DFT results

clean Cu(111) surface, reaction Hf(NEtMe)4 → Hf(NEtMe)3* + NEtMe* (Hf(NEtMe)4 = tetrakis(ethylmethylamido)hafnium), 1.48 nm² supercell by r²SCAN+rVV10 -> partial charge of the reacting Cu atom at the transition state from Bader analysis 0.18 e, partial charge of the reacting Hf atom at the transition state from Bader analysis 2.27 e, partial charge of the reacting N atom at the transition state from Bader analysis -1.13 e